{"compound": "CoSi₄", "space_group": "I4/mmm, tetragonal", "system": "(314)-oriented surface, without spin polarization", "method": "PBEsol", "electron work function [eV]": 4.73}
{"compound": "NaCl-type TbSe", "system": "(100)-oriented surface", "method": "r2SCAN+rVV10", "electron work function [eV]": 2.75}
{"compound": "orthorhombic BaZn₂As₂", "system": "face: (1 0 0)", "method": "r2SCAN+rVV10, with faces that a learned potential relaxed and DFT didn't", "energy of formation of a 5 nm nanocrystal based on surface slabs optimised with an ML potential instead of DFT [eV/atom]": -0.702}
{"compound": "Sc₄SeS₂", "space_group": "R3̄m, rhombohedral", "system": "(101̄7)-oriented surface", "method": "r2SCAN", "r2SCAN molecular adsorption energy of H₂ [eV]": -0.17}
{"compound": "Cd₂SnGeP₄", "space_group": "I4̄, tetragonal", "method": "an optimally tuned hybrid (PBE-based, with a spin-orbit correction)", "calculated energy difference ΔEg between the smallest direct and fundamental band gaps using the optimally tuned (OT) hybrid [eV]": 0.00}
{"compound": "LaIn₃Al₈Sb₁₂", "space_group": "P1, triclinic", "system": "(13̄2)-oriented surface", "method": "r2SCAN", "γ_surf [J/m^2]": 0.56}
{"compound": "Pt₄Ag₅", "space_group": "I4/mmm, tetragonal", "method": "r2SCAN", "bulk modulus B [GPa]": 166}
{"compound": "ZnAlPS", "space_group": "Pca21", "method": "r2SCAN", "density [g/cm³]": 3.23, "energy relative to the most stable decomposition products [meV atom⁻¹]": 8, "cohesive energy Ec [eV/atom]": 3.71}
{"compound": "SrPt₄Si₄", "space_group": "I422, tetragonal", "system": "(110)-oriented surface", "method": "r2SCAN", "γ_surf [J/m^2]": 1.19}
{"compound": "wollastonite (CaSiO₃)", "space_group": "P1̄, triclinic", "method": "r2SCAN", "total magnetic moment per atom [Bohr magnetons per atom]": 0.00}
{"compound": "Ti₃Ga₂C₂", "space_group": "P3̄m1, trigonal", "method": "r2SCAN", "V/N [Å³ per atom]": 13.5}
{"compound": "Ra7Mn6O19", "space_group": "C2/m", "method": "HSE06", "calculated minimum direct band gap [eV]": 3.43}